PET-OMat-S (machine-learned potential) run on triclinic Zn₂Mg₂S₃Se (P1, triclinic), P1-ordered, unlike-pair fraction 50% finished: formation energy = -1.06 eV/atom
DFT-PBEsol run on Y2Co2O3S3 (P-4m2) finished: magnetic moment = 0.14 μB/atom